DFT results

| crystal | case | method | closest H(ads)–Mo(surf) contact [Å] |
|---|---|---|---|
| H adatom on Mo(110) already carrying 3.6 Br atoms/nm² | 1.12 nm² cell | rev-vdW-DF2 | 1.92 |